DFT results

Task: estimate the r²SCAN+rVV10 on rescaled rev-vdW-DF2 geometries result for interstitially dissolved oxygen just under the stepped (211) face of iridium (11 O* per cell, areal density 15.1 nm⁻², weakest-binding one moved to its minimum-energy site in the first 2.15 Å under the surface, other O* staying adsorbed) (remark: the same calculation in rev-vdW-DF2 missed its lab check on pure metals).
Answer: energy relative to the adsorbed state O* -0.20 eV